- polar orthorhombic (Pca21) ZrO2 with Zn on 6.25% of the cation sites and compensating vacancies on 3.12% of the O sites, stress-free, one quasi-random Zr30Zn2O62 cell, uniform polarization reversal with oxygen crossing the cation planes, through Pbcm: PBEsol (remark: not checked against measurements; includes an atom's hop to another site) polarization reversal barrier 132.6 meV per formula unit, energy of the switched state relative to the initial state, with the dopant sites unchanged 24.3 meV per formula unit, spontaneous polarization P_s (half the switched charge along c) 71.8 μC/cm2
- silicon-doped wurtzite GaN (6.25% of the cation sites) with 2.08% compensating cation vacancies, stress-free, one quasi-random Ga44Si3N48 cell, uniform polarization reversal through the layered hexagonal structure: HSE06 on r2SCAN+rVV10 geometries (remark: not checked against measurements) polarization reversal barrier 460.3 meV per formula unit